Computed values

Q: What does DFT-r2SCAN give for the (Ba_Hf + Hᵢ) complex in monoclinic hafnia (charge -1, C1 symmetry, local vibrational mode: the highest of 2, mainly a stretch of O-H)?
A: The ω_harm is 3547 1/cm, the wavenumber ν̃ in the harmonic approximation for ²H on the defect's H site is 2580 1/cm and the harmonic vibrational frequency with ¹⁸O substituted for ¹⁶O at an O site 0.97 Å from the defect H atom is 3536 1/cm.

Q: What does r2SCAN+rVV10//rev-vdW-DF2 give for the reaction MoO2(acac)2* + O* → MoO2(acac)* + CH3C(O)2CHC(CH3)O* on Mo(110) (acac: acetylacetonate) (remark: this method puts whole depositions too far uphill)?
A: The ΔE_rxn (species adsorbed separately) is -0.40 eV.

Task: estimate the DFT-r2SCAN result for an O atom (neighbours Ga at 2.00 Å (which has 3 O), Ga at 2.04 Å (5 O), Ga at 2.05 Å (4 O), In at 2.21 Å (5 O); 2.58 Å from the defect) at an O vacancy holding one H (charge +1; as H on metal; the missing O was bonded to 3 Ga; nearest metals Ga at 2.0 Å, Ga at 2.2 Å, Ga at 2.7 Å, Ga at 3.0 Å and Ga at 3.3 Å) in amorphous indium gallium oxide with an atomic In:Ga ratio of 1:5 (remark: such values missed their lab check; a learned potential made the glass; includes a lasting rearrangement of the glass).
Answer: ¹⁷O QCC (C_Q) -1.78 MHz and EFG asymmetry parameter η 0.53

Task: estimate the B2GP-PLYP-D3(BJ)//ωB97X-D3(BJ) result for the gas-phase ion-pair formation e⁻ + Co(CO)2(NO)(NCMe) → Co(CO)2(NCMe)⁺ + NO⁻ + e⁻ (NCMe: acetonitrile) (remark: not checked against measurements).
Answer: thermochemical threshold at 0 K 7.25 eV

Task: estimate the transition-state theory on ωB97M-V//PBE0-D3(BJ) result for the gas-phase reaction Ge(hmds)2 + NH3 → Ge(NH2)(hmds) + SiMe3(NHSiMe3) (hmds: bis(trimethylsilyl)amido) (remark: not checked against measurements; the barrier from the reactants' complex may be much higher).
Answer: log10(k′/s⁻¹), with k′ the pseudo-first-order rate constant at 100 Pa co-reactant and 200 °C -2.2, log10(k′/s⁻¹), with k′ the pseudo-first-order rate constant at 100 Pa co-reactant and 300 °C -1.5 and log10(k′/s⁻¹), with k′ the pseudo-first-order rate constant at 100 Pa co-reactant and 400 °C -1.0

Task: estimate the DFT-r2SCAN result for migration of the H interstitial in rutile stannic oxide (path: the lowest for long-range travel along one line, charge +1) (remark: not checked against measurements).
Answer: lowest eigenvalue of the saddle-point elastic dipole tensor relative to the orientation-averaged ground state (positive for lattice expansion) -4.4 eV, intermediate principal component of the activation elastic dipole, saddle point minus orientation-averaged ground state (positive if it expands the crystal) -1.1 eV and ΔP_max, largest principal elastic dipole of the transition state after subtracting the orientation-averaged ground-state dipole (positive for dilatation of the crystal) 2.6 eV

Q: What does B2GP-PLYP-D3(BJ)//ωB97X-D3(BJ) give for the gas-phase dissociation InCl(OtBu) → In(OtBu) + Cl (remark: not checked against measurements)?
A: The bond strength (BDE, 0 K) is 1.96 eV.

Q: What does DFT-r2SCAN give for a free-standing [110] NW (diameter 0.77 nm) of tantalum phosphide (I4₁md) (14-atom Ta₇P₇ repeat unit) (remark: this method missed its lab check on elements' work functions; partly reconstructed from the ideal cut)?
A: The work function is 4.45 eV.